Simulation summary

crystal & space group & case & theory & remark & result \\
\hline
ordered Ba0.1Sr0.1Ca0.8 & P4/m, tetragonal & (110)-oriented surface, 6.2 Å thick film & PBEsol & - & nearest-neighbor distance averaged over all atoms 3.755 angstrom; extent of the slab's atomic coordinates along the surface normal 4.964 angstrom; minimum interatomic distance 3.703 angstrom \\
LiCuBr2 & Pmn21, orthorhombic & - & HSEsol & - & theoretical band gap 3.07 eV \\
ScTaS6 & Pm, monoclinic & neutral vacant sulfur site (VS) (site 6 of 6), periodic cell with 32 atoms & r²SCAN+D3(BJ) & doubtful: the moment doesn't fit the electron count, so bands are partly filled on this k-mesh & total spin moment ms of the cell 1.777 μB; largest atomic spin magnetic moment 0.231 μB \\
BaSrPI & R3m, rhombohedral & - & HSE06@PBE & - & theoretical band gap 2.13 eV \\
ordered In0.75Ga0.25Se & P3m1, trigonal & substitutional sulfur on the selenium site (SSe) (site 4 of 4), 1/16 substitution & SevenNet-l3i5+D3(BJ) (machine-learned potential) & - & energy of substitution -0.27 eV \\
ordered InAs0.6Sb0.4 & I-4m2, tetragonal & - & MACE-MPA-0+D3(BJ) (machine-learned potential) & - & cell volume per atom 31.0 Å³ per atom \\
TaMo2C3 & P-6m2 & S substituting for C (site 4 of 4), 4.17% S & PBE & - & length of lattice vector a 2.970 angstrom; c 17.22 angstrom; mean distance between the dopant and its 6 nearest neighbours 2.371 angstrom; relative change in volume per atom 1.488 % \\
Hf2CN & R-3m, rhombohedral & (11-20)-oriented surface, 6.4 Å thick film & r²SCAN & - & surface energy σ 3.43 J/m2 \\
ThRhAl & P-62m, hexagonal & - & PBEsol & - & density of states N(E) averaged over approximately EF ± 0.4 eV 0.656 states/eV per atom \\
ordered SnS0.5Se1.5 & P-3m1, trigonal & ultrathin sheet, 1 monolayer & LDA & - & theoretical band gap 0.61 eV \\
SrCaOsH6 & F-43m, cubic & - & PW91 & - & average high-frequency dielectric constant 4.426; directionally averaged long-wavelength refractive index 2.104; birefringence (ne − no) 0.000 \\
ordered In0.5Ga0.5Se & P4/mmm, tetragonal & (110)-oriented surface, 5.8 Å thick film & PBE & - & E_vac − EF 4.45 eV \\